First-principles data

Compound  Symmetry  Case  Method  Result
BaLu2As2  I4/mmm  on the lattice of BaSc2As2  r²SCAN  ρλ along the c-axis 18.34 10⁻¹⁶ Ω m²
TiVTaC3  Imm2  -  r²SCAN  ΔEf -0.80 eV per atom